First-principles data

Q: What does r²SCAN+rVV10 give for thallium mercury sulfide (Tl₂Hg₃S₄) (space group #15)?
A: The stiffness matrix element C44 is 19.6 GPa, the stiffness matrix element C55 is 11.0 GPa, the stiffness matrix element C66 is 20.7 GPa, the stiffness matrix element C15 is 0.9 GPa, the stiffness matrix element C25 is -0.4 GPa and the stiffness matrix element C35 is -3.5 GPa.

Q: What does r2SCAN meta-GGA give for Ca2Mg2Cu (space group Ibam) (remark: elastically unstable)?
A: The stiffness matrix element C11 is 55.2 GPa, the stiffness matrix element C12 is 22.7 GPa, the stiffness matrix element C13 is 17.9 GPa, the stiffness matrix element C22 is 51.1 GPa, the stiffness matrix element C23 is 16.4 GPa and the stiffness matrix element C33 is 41.2 GPa.

Q: What does r²SCAN+U give for Cs3CrF7 (space group Pbam)?
A: The stiffness matrix element C11 is 30.2 GPa, the stiffness matrix element C12 is 23.0 GPa, the stiffness matrix element C13 is 22.4 GPa, the stiffness matrix element C22 is 30.0 GPa, the stiffness matrix element C23 is 22.1 GPa and the stiffness matrix element C33 is 43.2 GPa.

Q: What does r2SCAN meta-GGA give for lanthanum palladium oxide (La₄PdO₇) (space group #12)?
A: The stiffness matrix element C11 is 241 GPa, the stiffness matrix element C12 is 119 GPa, the stiffness matrix element C13 is 87.6 GPa, the stiffness matrix element C22 is 267 GPa, the stiffness matrix element C23 is 65.5 GPa and the stiffness matrix element C33 is 152 GPa.

Q: What does r2SCAN meta-GGA give for aluminum fluoride (space group #221)?
A: The stiffness matrix element C11 is 324 GPa, the stiffness matrix element C12 is 42.7 GPa and the stiffness matrix element C44 is 59.2 GPa.

Q: What does r2SCAN meta-GGA give for vacancy-ordered double perovskite K2PdCl6 (space group Fm-3m)?
A: The stiffness matrix element C11 is 27.1 GPa, the stiffness matrix element C12 is 13.0 GPa and the stiffness matrix element C44 is 11.4 GPa.

Task: estimate the r²SCAN+rVV10 result for Rb₂PtBrCl₃ (space group #38).
Answer: stiffness matrix element C44 11.2 GPa, stiffness matrix element C55 10.5 GPa and stiffness matrix element C66 10.1 GPa

Q: What does r2SCAN meta-GGA give for scandium tin fluoride (ScSnF₇) (space group #4)?
A: The stiffness matrix element C44 is 39.3 GPa, the stiffness matrix element C55 is 22.3 GPa, the stiffness matrix element C66 is 91.5 GPa, the stiffness matrix element C15 is 0.6 GPa, the stiffness matrix element C25 is -4.2 GPa and the stiffness matrix element C35 is -10.1 GPa.

Q: What does r²SCAN+rVV10 give for Ba₆P₂I₃Br (space group #12)?
A: The stiffness matrix element C46 is 12.1 GPa.

Q: What does r2SCAN meta-GGA give for gadolinium disilicide (space group #191)?
A: The stiffness matrix element C11 is 137 GPa, the stiffness matrix element C12 is 102 GPa, the stiffness matrix element C13 is 45.1 GPa, the stiffness matrix element C33 is 146 GPa and the stiffness matrix element C44 is 65.2 GPa.

Q: What does r²SCAN+rVV10 give for C₆H₁₀O₆ (space group #5)?
A: The stiffness matrix element C46 is 0.1 GPa.

Task: estimate the r2SCAN meta-GGA result for strontium gallium silicide (Sr₂Ga₇Si) (space group #115).
Answer: stiffness matrix element C11 80.5 GPa, stiffness matrix element C12 57.7 GPa, stiffness matrix element C13 34.9 GPa, stiffness matrix element C33 122 GPa, stiffness matrix element C44 43.2 GPa and stiffness matrix element C66 29.7 GPa